- SiO2 (P1), neutral O vacancy (site 7 of 8), 24-atom cell: GGA-PBEsol computed max. energy gap near EF 4.809 eV, computed HOMO-LUMO gap 4.809 eV; vs observed: undoped SiO2 (amorphous, fused silica): band gap = 8.7 eV
- TiAuZnAl (P2/m, monoclinic): GGA-PBEsol bulk modulus K 135 GPa
- Ir4InSe8 (I-4m2), neutral In interstitial, 26-atom cell: rev-vdW-DF2 average DOS within approximately ±0.4 eV of the Fermi level 0.165 states/eV per atom
- Sn5GeSe6 (C2/m, monoclinic), Sn_Se⁰ (site 1 of 2), 36-atom host supercell: GAM (remark: doubtful) net μ_spin per cell 0.260 μB, maximum local spin moment 0.032 μB